Computed values

Q: What does HISS give for the (101) surface of tetragonal scheelite BiVO4 (I41/a) (14.0 Å film) (remark: doubtful: it includes the strain energy of another functional's geometry)?
A: The E_surf is 0.3 J/m^2.

Q: What does PET-OMAD-S (machine-learned potential) give for the (010) surface of Cu₅Ag (Cmmm, orthorhombic) (10.9-Å-thick slab)?
A: The E_surf is 2.0 J/m^2.

Task: estimate the r2SCAN result for the (110) surface of MgCa₂Ba (P4mm, tetragonal) (5.8-Å-thick slab).
Answer: E_surf 0.4 J/m^2

Q: What does SevenNet-0 (machine-learned potential) give for the (110) surface of Ir5CuAl4 (P4/mmm) (6.3 Å film)?
A: The E_surf is 2.0 J/m^2.

Q: What does HISS give for the (112̄0) surface of ordered In₀.₇₅Ga₀.₂₅P₀.₂₅Sb₀.₇₅ (R3m, rhombohedral) (4.4-Å-thick slab) (remark: doubtful: it includes the strain energy of another functional's geometry)?
A: The E_surf is 0.4 J/m^2.

Task: estimate the vdW-DF3-opt2 result for the (001) surface of Al₂PdPt₈ (C2/m, monoclinic) (17.8-Å-thick slab) (remark: doubtful: it includes the strain energy of another functional's geometry).
Answer: E_surf 2.1 J/m^2

Q: What does SevenNet-0 (machine-learned potential) give for the (100) surface of TbIrSi3 (I4mm) (8.3 Å film)?
A: The E_surf is 1.1 J/m^2.

Q: What does r2SCAN give for the (001) surface of ScAsSe (Pnma, orthorhombic) (13.6-Å-thick slab)?
A: The E_surf is 0.7 J/m^2.

Task: estimate the HSE06 result for the (001) surface of Cu₈Co (I4/mmm, tetragonal) (3.6-Å-thick slab) (remark: doubtful: it includes the strain energy of another functional's geometry).
Answer: E_surf 1.4 J/m^2

Q: What does LDA give for the (101̄0) surface of Ga₂Ir (P6̄2m, hexagonal) (18.4-Å-thick slab) (remark: doubtful: it includes the strain energy of another functional's geometry)?
A: The E_surf is 1.7 J/m^2.

Q: What does WC give for the (010) surface of InGeTe₃ (P2₁/m, monoclinic) (6.4-Å-thick slab) (remark: doubtful: it includes the strain energy of another functional's geometry)?
A: The E_surf is 0.4 J/m^2.

Task: estimate the PET-OMAD-S (machine-learned potential) result for the (100) surface of BeCsF₃ (P2₁2₁2₁, orthorhombic) (4.8-Å-thick slab).
Answer: E_surf 0.2 J/m^2

Q: What does r2SCAN+rVV10 give for the (100) surface of NiSr₂H₅ (I4mm, tetragonal) (7.8-Å-thick slab)?
A: The E_surf is 0.9 J/m^2.

Q: What does vdW-DF3-opt2 give for the (101) surface of AlAg₆ (I4/mmm, tetragonal) (8.7-Å-thick slab) (remark: doubtful: it includes the strain energy of another functional's geometry)?
A: The E_surf is 1.2 J/m^2.

Task: estimate the PBEsol result for the (100) surface of Rh₄Cr₃Mo (I4/mmm, tetragonal) (5.6-Å-thick slab) (remark: not the ground state; doubtful).
Answer: E_surf 3.0 J/m^2

Task: estimate the r2SCAN result for the (112̄0) surface of ordered CdS₀.₅Se₀.₅ (P3m1, trigonal) (4.2-Å-thick slab).
Answer: E_surf 0.3 J/m^2

Task: estimate the WC result for the (112̄0) surface of ordered In₀.₅Ga₀.₅P (R3̄m, rhombohedral) (8.0-Å-thick slab) (remark: doubtful: it includes the strain energy of another functional's geometry).
Answer: E_surf 0.7 J/m^2

Task: estimate the LDA result for the (110) surface of ZnIrCrTi (F4̄3m, cubic) (6.4-Å-thick slab) (remark: doubtful: it includes the strain energy of another functional's geometry).
Answer: E_surf 2.5 J/m^2

Task: estimate the HSE06 result for the (001) surface of FeTlBr₄ (Pnna, orthorhombic) (10.1-Å-thick slab) (remark: not the ground state).
Answer: E_surf 0.0 J/m^2

Q: What does PBEsol give for the (100) surface of Ru₂WNbTa₂ (Cmmm, orthorhombic) (6.7-Å-thick slab)?
A: The E_surf is 2.8 J/m^2.

Task: estimate the r2SCAN result for the (100) surface of AlB2P2As (C2) (10.3 Å film).
Answer: E_surf 1.3 J/m^2

Q: What does N12 give for the (110) surface of ZnPt₂Si₂ (C2/m, monoclinic) (8.2-Å-thick slab) (remark: doubtful: it includes the strain energy of another functional's geometry)?
A: The E_surf is 1.5 J/m^2.

Q: What does HISS give for the (001) surface of Ca3Ir2Zn3 (Cmcm) (22.2 Å film) (remark: doubtful: it includes the strain energy of another functional's geometry)?
A: The E_surf is 0.8 J/m^2.

Task: estimate the PET-OMat-S (machine-learned potential) result for the (001) surface of Cu₂Au₈Mn (C2/m, monoclinic) (12.1-Å-thick slab).
Answer: E_surf 1.0 J/m^2